YOBr (yttrium oxide bromide) [P4/nmm, no. 129], temperature: 300 by HSE06+D3 -> lattice thermal conductivity along the most conductive direction at 300 K from the Boltzmann transport equation with HSE06 8.41 W/(m K), mean phonon thermal conductivity κph at 300 K for isotopically pure material (Boltzmann transport, HSE06) 6.14 W/(m K), four-phonon scattering rate normalized to the total rate for heat-carrying phonons at 300 K (BTE at the HSE06 level) 10.5 %, phonon MFP at 50% of cumulative κL at 300 K from the HSE06 Boltzmann transport equation 9.0 nm, a-axis lattice thermal conductivity at 300 K (BTE, HSE06) 8.41 W/(m K), phononic thermal conductivity κph parallel to the crystallographic b axis at 300 K from the BTE at the HSE06 level 8.41 W/(m K)